DFT results

Formula  Space group  System  Functional  Result
ClCs2LiO  #123  -  GGA-PBEsol  elastic constant C33 75.46 GPa; elastic constant C44 8.33 GPa; Poisson's ratio (Voigt–Reuss–Hill average) 0.277; longitudinal sound velocity vl (polycrystalline) 3.323 km/s; polycrystalline transverse sound velocity 1.847 km/s; ΘD (elastic) 205.0 K
HfN4TiZr2  #139  -  GGA-PBEsol  elastic constant C33 587.5 GPa; elastic constant C44 131.2 GPa; Poisson's ratio (Voigt–Reuss–Hill average) 0.246; longitudinal sound velocity vl (polycrystalline) 7.592 km/s; polycrystalline transverse sound velocity 4.404 km/s; ΘD (elastic) 651.0 K
CaCrO4  #141  at a pressure of 5 GPa  GGA-PBEsol  elastic constant C33 224.0 GPa; elastic constant C44 34.18 GPa; Poisson's ratio (Voigt–Reuss–Hill average) 0.379; longitudinal sound velocity vl (polycrystalline) 6.498 km/s; polycrystalline transverse sound velocity 2.865 km/s; ΘD (elastic) 411.6 K
C2CrMoTaV  #99  -  HSEsol  elastic constant C33 579.6 GPa; elastic constant C44 164.0 GPa; Poisson's ratio (Voigt–Reuss–Hill average) 0.241; longitudinal sound velocity vl (polycrystalline) 7.502 km/s; polycrystalline transverse sound velocity 4.382 km/s; ΘD (elastic) 649.4 K
LaAgMgGa4  P4/mmm  -  HSE12s  elastic constant C33 145.5 GPa; elastic constant C44 39.06 GPa; Poisson's ratio (Voigt–Reuss–Hill average) 0.243; longitudinal sound velocity vl (polycrystalline) 4.278 km/s; polycrystalline transverse sound velocity 2.493 km/s; ΘD (elastic) 295.8 K
CHf4N2  #139  -  GGA-PBEsol  elastic constant C33 394.3 GPa; elastic constant C44 131.4 GPa; Poisson's ratio (Voigt–Reuss–Hill average) 0.268; longitudinal sound velocity vl (polycrystalline) 5.419 km/s; polycrystalline transverse sound velocity 3.051 km/s; ΘD (elastic) 426.4 K
SbRuO3  R3c  -  r²SCAN  elastic constant C33 45.83 GPa; elastic constant C44 85.32 GPa; maximum phonon frequency at Γ (simulation cell) 563.5 cm^-1; Poisson's ratio (Voigt–Reuss–Hill average) 0.281; longitudinal sound velocity vl (polycrystalline) 4.282 km/s; polycrystalline transverse sound velocity 2.363 km/s
Rb6OPo2  P-3m1  -  GGA-PBEsol  elastic constant C33 23.44 GPa; elastic constant C44 7.50 GPa; Poisson's ratio (Voigt–Reuss–Hill average) 0.252; longitudinal sound velocity vl (polycrystalline) 2.366 km/s; polycrystalline transverse sound velocity 1.363 km/s; ΘD (elastic) 134.2 K